First-principles data

* monoclinic YRh₃As₂ [#12]: r2SCAN meta-GGA nearest neighbours (Rh–As) 2.35 Å, nearest neighbours (Y–As) 3.01 Å
* tetragonal Zr₅NbRh₄ [#123]: r2SCAN meta-GGA nearest neighbours (Zr–Rh) 2.80 Å, nearest neighbours (Zr–Nb) 2.94 Å
* monoclinic Pa₂PBr₂ [#12]: r²SCAN+rVV10 nearest neighbours (Pa–P) 2.72 Å, nearest neighbours (Pa–Br) 3.00 Å
* monoclinic La₂Ag₇Al₃ [#10]: r2SCAN meta-GGA nearest neighbours (Ag–Al) 2.71 Å, nearest neighbours (La–Ag) 3.17 Å
* Nb4Co2C [Fd-3m]: r2SCAN meta-GGA nearest neighbours (Nb–C) 2.18 Å, nearest neighbours (Nb–Co) 2.52 Å
* tetragonal LaNiSb [#109]: r2SCAN meta-GGA nearest neighbours (Ni–Sb) 2.51 Å, nearest neighbours (La–Sb) 3.32 Å
* AcFe2RhO6(O2) [P2/m]: r²SCAN+U nearest neighbours (O–O) 1.35 Å, nearest neighbours (Fe–O) 1.85 Å, nearest neighbours (Rh–O) 1.96 Å, nearest neighbours (Ac–O) 2.51 Å
* theta-TaN: r2SCAN meta-GGA nearest neighbours (Ta–N) 2.23 Å
* rhombohedral Na₂HgCdBr₆ [#146]: r²SCAN+rVV10 nearest neighbours (Cd–Br) 2.72 Å, nearest neighbours (Hg–Br) 2.75 Å, nearest neighbours (Na–Br) 2.87 Å
* triclinic CsPb₂InBr₈ [#2]: r²SCAN+rVV10 nearest neighbours (In–Br) 2.67 Å, nearest neighbours (Pb–Br) 2.87 Å, nearest neighbours (Cs–Br) 3.59 Å
* cubic TiFeNiSn [#216]: r2SCAN meta-GGA nearest neighbours (Fe–Sn) 2.64 Å, nearest neighbours (Ti–Fe) 2.64 Å, nearest neighbours (Ti–Ni) 2.64 Å
* orthorhombic Y₄C₂F [#74]: r2SCAN meta-GGA nearest neighbours (Y–C) 2.46 Å, nearest neighbours (Y–F) 2.60 Å
* triclinic Mn₁₂O₅F₁₉ [#1]: r²SCAN+U nearest neighbours (Mn–O) 1.84 Å, nearest neighbours (Mn–F) 1.99 Å
* Ba6Tc2ON6 [R-3]: r2SCAN meta-GGA nearest neighbours (Tc–N) 1.80 Å, nearest neighbours (Ba–O) 2.72 Å
* monoclinic Sc₄Ag₃In₂ [#12]: r2SCAN meta-GGA nearest neighbours (Ag–Ag) 2.72 Å, nearest neighbours (Sc–Ag) 2.86 Å, nearest neighbours (Ag–In) 2.95 Å
* tetragonal ScIrAl₅ [#123]: r2SCAN meta-GGA nearest neighbours (Ir–Al) 2.51 Å, nearest neighbours (Al–Al) 2.71 Å, nearest neighbours (Sc–Al) 2.90 Å